First-principles data

## the product complex of the gas-phase ligand exchange ReF6 + Zn(C2H5)2 → Re(C2H5)F5 + Zn(C2H5)F, doublet
ωB97X-D3(BJ) results
Zn-F distance (bond that the reaction forms): 2.05 Å
Zn-F Mayer bond order (bond that the reaction forms): 0.29